Computed values

TlSrSbI6 (P312) by r2SCAN shifted to the HSE06 gap + SOC -> long-wavelength refractive index 2.35, ε_inf 5.54, real part of the complex refractive index at 589 nm 2.70, static electronic birefringence 0.009, birefringence (λ = 589 nm) 0.003, absorption threshold for vertical transitions at α = 1 μm⁻¹ 2.33 eV
Y2CuZn (Fm-3m) by r2SCAN -> shear modulus G 34.0 GPa, elastic modulus 87.7 GPa, ν 0.29, ρ_calc 5.86 g/cm3, inverse volume compressibility 69.1 GPa, universal anisotropy index (5G_V/GR + KV/KR − 6) 0.14
RuY₈ (P6̄2m, #189) by r2SCAN -> plasma energy ħω_p 1.38 eV, rms band velocity at the Fermi level 1.62 ×10⁵ m/s, product of resistivity and mean free path 44.6 ×10⁻¹⁶ Ω m², lowest plasma frequency ωp 1.00 eV, max. plasma freq. 1.93 eV, ρ × λ (best axis) 23.6 ×10⁻¹⁶ Ω m²
C₉H₆IN (P2₁/c, #14) by r2SCAN+rVV10 -> magnitude of CQ(I) 1886 MHz, highest zero-field quadrupole resonance frequency of the I nuclei 565 MHz
red-phase NaCoPO4 (P21/c) by r2SCAN+U -> mean atomic volume 11.3 Å^3/atom
PtMnTi₂C (P4/mmm, #123) by r2SCAN -> imaginary dielectric function ε2 (interband only) at 3 eV 19, imaginary dielectric function ε2 (interband only) at 5 eV 12
ZnRb₂GeS₄ (Fddd, #70) by r2SCAN+rVV10 -> number of electrons in occupied 4p states per Ge atom 2.3, number of electrons in occupied 3p states per S atom 4.9, normalized first moment of the occupied S 3p projected density of states about the VBM -1.56 eV
V₃La₅O₇Se₆ (Pmmn, #59) by r2SCAN -> density of electronic states at εF 0.34 per eV per atom
Al₄Pd₃ScLa₂ (P4̄m2, #115) by r2SCAN -> reflectivity (450 nm) 51 %, reflectivity (550 nm) 54 %, reflectivity (633 nm) 60 %, reflectivity (650 nm) 61 %
Tl2NbBr4Cl2 (C2/m) by HSE06 -> calculated Eg (direct) 1.68 eV
GaNaPo₂ (I4/mcm, #140) by r2SCAN+rVV10 -> reflectivity (450 nm) 39 %, reflectivity (550 nm) 41 %, reflectivity (633 nm) 43 %, reflectivity (650 nm) 43 %
Tl₂SeS₄ (C2/m, #12) by r2SCAN+rVV10 -> energy offset between the first and second valence bands 0.82 eV
C₁₈H₁₂Br₅Fe₂N₆S₆ (R3, #146) by r2SCAN+rVV10 -> enthalpy of formation -0.07 eV per atom
GaPd₃Sb (P2₁/m, #11) by r2SCAN -> Pd-4d N(EF) per eV per Pd atom 0.19, Ga-4s N(EF) per eV per Ga atom 0.095, Ga-4p N(EF) per eV per Ga atom 0.27, Sb-5s N(EF) per eV per Sb atom 0.062, Sb-5p N(EF) per eV per Sb atom 0.39
Al₂Rh₂NiCrTi₂ (P4̄m2, #115) by r2SCAN -> number of electrons in occupied 4d states per Rh atom 8.3, occupied Rh 4d band center relative to the Fermi level -3.64 eV, number of electrons in occupied 3p states per Al atom 2.5, occupied Al 3p band center relative to the Fermi level -3.61 eV
Zn₁₁Ba (I4₁/amd, #141) by r2SCAN -> free-carrier plasma energy without interband screening 3.96 eV, minimum Drude plasma frequency over polarization directions 3.64 eV, lowest-energy plasmon 11.44 eV, localized surface plasmon resonance quality factor −ε1/ε2 at 633 nm 0.51, solar absorptivity of the opaque material 29 %, daylight transmittance of a 10 nm film 11 %
Cr₂PrLaO₈ (I4̄m2, #119) by HSE06 (remark: 4f levels left out) -> calculated Eg 2.21 eV
SrTeO₄ (strontium tellurate) (I4₁/a, #88) by r2SCAN shifted to the HSE06 gap -> absorption threshold for vertical transitions at α = 1 μm⁻¹ 4.36 eV, calculated absorption onset energy minus bandgap 0.02 eV, absorption threshold for vertical transitions at α = 10 μm⁻¹ 4.93 eV, optical absorption coefficient for vertical transitions at a wavelength of 589 nm 0.00 per μm, theoretical maximum power conversion efficiency of a 0.5 μm thick solar cell from direct absorption 0.0 %
Al₂Zr₅Sc (Pbam, #55) by r2SCAN -> CIELAB lightness L* 81, a* value -1, CIELAB b* 3, C* (CIELAB color) 3
BaZnBO₃F (P6̄, #174) by r2SCAN -> barium electric field gradient (Vzz) -16.6 ×10²¹ V/m², electric field gradient asymmetry η at the barium nucleus 0.00, magnitude of CQ(Ba) 94.7 MHz, highest zero-field quadrupole resonance frequency of the Ba nuclei 47.3 MHz, zinc electric field gradient (Vzz) 7.17 ×10²¹ V/m², electric field gradient asymmetry η at the zinc nucleus 0.00
Mn₅SrP₃ (Cmcm, #63) by r2SCAN -> density of electronic states at εF 0.35 per eV per atom
Mg2AgIn8 (P4/mmm) by r2SCAN -> reflectivity (450 nm) 88 %, reflectivity (550 nm) 87 %, reflectivity (633 nm) 87 %, reflectivity (650 nm) 87 %
K3Mg20In14 (Pm-3m) by r2SCAN -> mean Bader atomic volume of potassium 21.2 Å³, mean Bader atomic volume of magnesium 9.6 Å³, mean Bader atomic volume of indium 47.6 Å³
SnMnCu₂Se₃S (Cm, #8) by r2SCAN -> calculated Eg (direct) 0.26 eV, calculated band gap with SOC 0.25 eV